Computed values

* rhombohedral CrFe3Nb2 in R-3m: GGA-PBEsol density of states within about 0.4 eV of the Fermi level 1.345 states/eV per atom
* rhombohedral Ga3GePd4 in R3, neutral palladium vacancy (next to 5 Ga, 2 Ge and 6 Pd), 32-atom simulation cell: HSE density of states within about 0.4 eV of the Fermi level 0.183 states/eV per atom
* Mn3CoAl4 in P4/mmm, Cd substituting for Al (12-fold site), 1 in 16: r²SCAN+rVV10 density of states within about 0.4 eV of the Fermi level 0.477 states/eV per atom, spin polarisation near the Fermi level -31.93 %, net spin moment of the cell 32.58 μB, largest spin moment on one atom 3.030 μB
* Ni5AgIn9 in P31m, neutral In-on-Ni antisite (next to 8 In and 3 Ni), 30-atom cell: DFT-LDA density of states within about 0.4 eV of the Fermi level 0.301 states/eV per atom